DFT results

ωB97X-D3(BJ) run on homogeneous gas reaction in which Pt(CH3)2 oxidatively adds HBr to afford PtH(CH3)2Br finished: Hirshfeld charge on the Pt in the first reactant = 0.17 e, Br-H distance (reacting bond in the second reactant) = 1.42 Å, Br-H Mayer bond order (reacting bond in the second reactant) = 0.99, Hirshfeld charge on the Br in the second reactant = -0.10 e